When BiOCl (P4/nmm) is measured, the density is 7.72 g/cm³ (tetragonal, 298 K). Within r2SCAN+D4, tetragonal BiOCl [P4/nmm] is found to have a crystallographic density Dx of 7.70 g/cm^3.
Within r2SCAN, ThIrSi [P6_3/mmc] is found to have a crystallographic density Dx of 12.02 g/cm^3, a formation energy with respect to competing phases of 25 meV/atom, an E_coh of 6.99 eV/atom and a DOS at the Fermi level of 0.88 per eV per atom.
Within r2SCAN+rVV10, RbSbB6O12 [P213] is found to have a crystallographic density Dx of 3.10 g/cm^3 and an E_coh of 6.15 eV/atom.
Li2TlBi3F16 [P-4] was studied in r2SCAN, where its crystallographic density Dx equals 6.29 g/cm^3 and its E_coh equals 3.62 eV/atom.
Sr2BiSbO6 [P2_1/c] was studied in r2SCAN, where its crystallographic density Dx equals 6.80 g/cm^3, its formation energy with respect to competing phases equals 5 meV/atom and its E_coh equals 4.78 eV/atom.
SrAlGeH [P3m1] was studied in r2SCAN, where its crystallographic density Dx equals 4.02 g/cm^3, its formation energy with respect to competing phases equals -60 meV/atom and its E_coh equals 3.51 eV/atom.
CeHf2O6 [Pca2_1] was studied in r2SCAN, where its crystallographic density Dx equals 9.14 g/cm^3 and its E_coh equals 7.46 eV/atom.
Within r2SCAN+rVV10, K2TiOF4 [Pnma] is found to have a crystallographic density Dx of 3.14 g/cm^3 and an E_coh of 5.08 eV/atom.
LiBeScN2 [P3m1] was studied in r2SCAN, where its crystallographic density Dx equals 3.38 g/cm^3, its formation energy with respect to competing phases equals 164 meV/atom and its E_coh equals 5.10 eV/atom.
Within r2SCAN, K2TaNbN4 [I-4] is found to have a crystallographic density Dx of 4.62 g/cm^3, a formation energy with respect to competing phases of 8 meV/atom and an E_coh of 5.46 eV/atom.
sodium tetrathiovanadate (Na3VS4) [P-43n] was studied in r2SCAN+rVV10, where its crystallographic density Dx equals 2.11 g/cm^3, its formation energy with respect to competing phases equals 88 meV/atom and its E_coh equals 3.73 eV/atom.
CsKAu2 [P-6m2] was studied in r2SCAN+rVV10, where its crystallographic density Dx equals 6.48 g/cm^3, its formation energy with respect to competing phases equals 42 meV/atom, its E_coh equals 2.59 eV/atom and its DOS at the Fermi level equals 0.34 per eV per atom.
Within r2SCAN+rVV10, TiB2O5 [C2] is found to have a crystallographic density Dx of 3.12 g/cm^3 and an E_coh of 6.70 eV/atom.
magnesium nitride chloride (Mg2NCl) [R-3m] was studied in r2SCAN, where its crystallographic density Dx equals 2.90 g/cm^3.
Ir3Zn2Ge [P4/nmm] was studied in r2SCAN, where its crystallographic density Dx equals 15.83 g/cm^3, its formation energy with respect to competing phases equals 18 meV/atom, its E_coh equals 4.94 eV/atom and its DOS at the Fermi level equals 0.19 per eV per atom.
La5B2O2N4 [C2/m] was studied in r2SCAN+rVV10, where its crystallographic density Dx equals 6.82 g/cm^3, its formation energy with respect to competing phases equals -4 meV/atom, its E_coh equals 6.59 eV/atom and its DOS at the Fermi level equals 0.22 per eV per atom.
AgCuGa2O4 [R-3m] was studied in r2SCAN, where its crystallographic density Dx equals 6.81 g/cm^3, its formation energy with respect to competing phases equals 31 meV/atom and its E_coh equals 4.44 eV/atom.
zirconium(I) iodide (ZrI) [P-3m1] was studied in rev-vdW-DF2, where its crystallographic density Dx equals 6.32 g/cm^3 and its DOS at the Fermi level equals 0.76 per eV per atom.
Within r2SCAN, LiMg3Ge [P4/nmm] is found to have a crystallographic density Dx of 2.33 g/cm^3, a formation energy with respect to competing phases of 91 meV/atom, an E_coh of 2.29 eV/atom and a DOS at the Fermi level of 0.21 per eV per atom.
Within r2SCAN+rVV10, Cs2HgS2 [C2/m] is found to have a crystallographic density Dx of 4.23 g/cm^3, a formation energy with respect to competing phases of 30 meV/atom and an E_coh of 2.71 eV/atom.
Within PBEsol, TiNbRu2 [P4/mmm] is found to have a crystallographic density Dx of 9.65 g/cm^3 and a DOS at the Fermi level of 0.78 per eV per atom.
Within r2SCAN, LuNiCd5 [Cmcm] is found to have a crystallographic density Dx of 9.42 g/cm^3, a formation energy with respect to competing phases of 13 meV/atom, an E_coh of 2.22 eV/atom and a DOS at the Fermi level of 0.34 per eV per atom.
Sm3SbO7 [Amm2] was studied in r2SCANh, where its crystallographic density Dx equals 7.48 g/cm^3.
Cs2CdH4 [I4/mmm] was studied in r2SCAN+rVV10, where its crystallographic density Dx equals 4.61 g/cm^3, its formation energy with respect to competing phases equals 77 meV/atom and its E_coh equals 1.95 eV/atom.